PET-OMat-S (machine-learned potential) predicts that CaLaCuSe3 in P21/m has an energy of formation of -1.52 eV per atom.

PBEsol predicts that ZrIr2Cu in P4/mmm has an energy of formation of -0.55 eV per atom.

r2SCAN gives Cr2Ru5Rh5 in Pmma (2 + 2 superlattice) an energy of formation of 0.09 eV per atom.

PBEsol gives SrMgSb in I4/mmm an energy of formation of -0.76 eV per atom.

r2SCAN predicts that CaNiSnGe2 in I4mm has an energy of formation of -0.37 eV per atom.

OFR2 gives HfMn2P2 in I4/mmm (remark: doubtful: it includes the strain energy of another functional's geometry) an energy of formation of -0.79 eV per atom.

r²SCAN-L predicts that CdZn2BiSb in P-3m1 ((2,2) superlattice) (remark: doubtful: it includes the strain energy of another functional's geometry) has an energy of formation of 0.04 eV per atom.

r²SCAN+rVV10 predicts that Y2NiRh in Pmmn (2 + 2 superlattice) has an energy of formation of -0.52 eV per atom.

PET-OMat-S (machine-learned potential) predicts that BaSrNi6 in R-3m (1 + 1 superlattice) has an energy of formation of -0.02 eV per atom.

HSE06 predicts that LaAg2AlPb in I4mm ((1,1) superlattice) (remark: doubtful: it includes the strain energy of another functional's geometry) has an energy of formation of -0.39 eV per atom.

PBEsol+D3(BJ) gives Cs2SnGeCl2Br4 in Cm (2 + 2 superlattice) (remark: doubtful: it includes the strain energy of another functional's geometry) an energy of formation of -1.46 eV per atom.

r2SCAN predicts that BaGaSnH in P3m1 has an energy of formation of -0.62 eV per atom.

HSE06 gives Sr2AgHgBi2 in P3m1 ((1,1) superlattice) an energy of formation of -0.63 eV per atom.

PET-MAD-S 1.6+D3(BJ) (machine-learned potential) predicts that a sheet of Ga2TeSe has an energy of formation of -0.48 eV per atom.

LDA predicts that Ba2MoWO8 in I-4 ((1,1) superlattice) (remark: doubtful: it includes the strain energy of another functional's geometry) has an energy of formation of -2.94 eV per atom.

SevenNet-l3i5 (machine-learned potential) predicts that La2NiCuAs2 in P-6m2 has an energy of formation of -1.02 eV per atom.

PBEsol predicts that VZnAlGa in Pmm2 ((2,2) superlattice) has an energy of formation of -0.17 eV per atom.

r²SCAN+SOC gives BaSrCu6Si2 in P-4m2 (1 + 1 superlattice) (remark: doubtful: it includes the strain energy of another functional's geometry) an energy of formation of -0.18 eV per atom.

r2SCAN predicts that D019 WIr3 has an energy of formation of -0.36 eV per atom.

BEEF-vdW predicts that Cu3Au-type TiIr3 (remark: doubtful: it includes the strain energy of another functional's geometry) has an energy of formation of -0.70 eV per atom.

r2SCAN gives Y4PdAuPb2 in P-1 (2 + 2 superlattice) an energy of formation of -0.84 eV per atom.

PBEsol predicts that CsK2Au3As2 in R-3m has an energy of formation of -0.47 eV per atom.

PBEsol predicts that V5Cr in Cmmm has an energy of formation of -0.03 eV per atom.

PET-OMAD-S (machine-learned potential) predicts that In2Ag3Au3Sb2 in P21/m ((2,2) superlattice) (remark: doubtful: it relaxed to a cell whose proportions differ from the given one's by over 8%) has an energy of formation of -0.03 eV per atom.

LDA predicts that Sr2Mg4CuAu in Amm2 ((1,1) superlattice) (remark: doubtful: it includes the strain energy of another functional's geometry) has an energy of formation of -0.29 eV per atom.

LDA predicts that defect chalcopyrite HgGa2S4 (remark: doubtful: it includes the strain energy of another functional's geometry) has an energy of formation of -0.66 eV per atom.

rVV10 predicts that AcHFI in R3m has an energy of formation of -2.32 eV per atom.

r2SCAN predicts that Cr2HfZrTa2C6 in Pmn21 ((2,2) superlattice) (remark: not the ground state; doubtful: it includes the strain energy of another functional's geometry) has an energy of formation of -0.55 eV per atom.

r2SCAN gives TiNbAl2 in P4/mmm (1 + 1 superlattice) an energy of formation of -0.41 eV per atom.

optPBE-vdW gives ScTiGe in P4/nmm (remark: doubtful: it includes the strain energy of another functional's geometry) an energy of formation of -0.72 eV per atom.

PET-OMAD-S (machine-learned potential) gives SrLiBiTe3 in P21/m an energy of formation of -0.88 eV per atom.

HSE06 predicts that TaNbN2 in Pbcm ((2,2) superlattice) has an energy of formation of -1.24 eV per atom.